First-principles data

According to hybrid DFT (HSE06), the (10-10) facet of hexagonal sodium antimonide (9.2-Å-thick slab) (remark: doubtful: the step to a band edge, which was taken from another method's bands, may not hold here) has a calculated band gap of 0.00 eV. As measured, Na3Sb (hexagonal, P63/mmc) has a band gap of 1.1 eV (n-type photocathode).

According to rSCAN, CdIn2Se3S in P1, triclinic (remark: doubtful: it includes the strain energy of another functional's geometry) has an energy of mixing from CdIn2Se4 and CdIn2S4 in the I-4 structure of 1.958 meV/atom.

According to revTPSS, the silver tantalum niobium oxide Ag2TaNbO6 in R-3, rhombohedral has a calculated widest gap near the Fermi level of 1.346 eV and a calculated gap between filled and empty levels of 1.346 eV.

At the HSEsol level, a (110) film of CsI (about 11 Å thick, with Rb for the outermost Cs) shows a calculated smallest direct gap of 4.274 eV.

According to DFT (r2SCAN), a neutral v_Se center (next to 3 Ti) in TiSnS2Se2 in P3m1, trigonal (24 atoms/cell) has a net spin moment of the cell of 2 μB and a largest spin moment on one atom of 0.615 μB.

According to AM05, a neutral C vacancy in CSi3 in P3m1 (36-atom cell, C-rich) (remark: doubtful: it includes the strain energy of another functional's geometry) has a formation energy of -2.23 eV.

At the DFT (r2SCAN) level, CsRb6Na5O12 in Pmm2 shows an electron effective mass of 2.06 m_e.

At the DFT (PBEsol) level, a Nb_Ta center in a sheet of tantalum disulfide (25% Nb doping) shows a density of states within about 0.4 eV of the Fermi level of 0.449 states/eV per atom.

At the RPBE level, SrCdSbF in P4/nmm, tetragonal shows an electron effective mass of 0.20 m_e.

According to DFT (PBEsol), the (10-10) surface of W2Mo in P-3m1 (11.6 Å film) has a surface energy of 3.71 J/m2.

According to DFT (PBE), a neutral Br_i center in K3Cl2Br in P-6m2, hexagonal (24 atoms/cell) has a largest shift of a host atom of 2.789 Å.

At the PBE+D3(BJ) level, a neutral v_W center (next to 6 S) in W2S3Se in P3m1, trigonal (24-atom supercell at +1% equibiaxial strain parallel to (0001), pure elements as reservoirs) shows a formation energy of 6.31 eV.

At the HSE06@PBE level, the (100) facet of theta-alumina in C2/m, monoclinic (17.0-Å-thick slab) shows an electron affinity of 1.82 eV. In the lab, Al2O3 (phase not stated) shows an electron affinity of 1.92 eV.

According to DFT (LDA), the (11-20) facet of magnesium zinc oxide MgZnO2 in R3m, rhombohedral (8.2-Å-thick slab) (remark: doubtful: it includes the strain energy of another functional's geometry) has a surface energy of 1.36 J/m2.

According to SevenNet-0 (machine-learned potential), the (11-20) surface of 1T-NiTe2 in P-3m1 (7.7 Å film) has a surface energy of 0.45 J/m2.

According to CHGNet 0.3.0 (machine-learned potential), the (110) facet of anatase-type zirconia (5.7-Å-thick slab) has a surface energy of 1.17 J/m2. In the lab, ZrO2 (monoclinic, P21/c) shows a mean surface energy of 3.4 J/m² (surface enthalpy, anhydrous surface, averaged over facets, calorimetry on nanoparticles).

At the DFT (PBE) level, a Sn_Al center (site 1 of 3) in Al6P2NAs3 in P31m, trigonal (sublattice concentration 1/18) shows a lattice constant a of 6.636 Å, a lattice constant c of 6.365 Å, a mean distance from the doped site to its nearest neighbour of 2.345 Å and a change in volume per atom of 1.920 %.

According to TPSS, Y4Hf2TiSnO14 in C2/m, monoclinic has a formation energy of -3.34 eV/atom.

At the PW91 level, the (001) facet of C49 titanium disilicide in Cmcm, orthorhombic (5.3-Å-thick slab) shows a work function of 4.48 eV. Measurements on TiSi2 (Fddd) find a work function of 3.95 eV.

According to DFT (PBE), the indium gallium antimonide In4GaSb5 in Cm, monoclinic has a bulk modulus of 38 GPa.

At the DFT (LDA) level, the copper aluminum tin oxide CuAlSnO4 in Imma, orthorhombic (remark: doubtful) shows a density of states within about 0.4 eV of the Fermi level of 0.218 states/eV per atom and a spin polarisation near the Fermi level of -52.86 %.

According to DFT (PBEsol), a Ga_Zn center (site 2 of 2) in magnesium cadmium zinc oxide MgCdZn2O4 in Pm, monoclinic (sublattice concentration 1/8) has a calculated widest gap near the Fermi level of 0.756 eV and a calculated gap between filled and empty levels of 0.000 eV.

At the DFT (PBEsol) level, diiron silicide in I4/mmm, tetragonal shows a magnetic moment of 0.76 μB/atom.

According to LAK, an ultrathin sheet of Pb2SO has an electron affinity of 2.82 eV.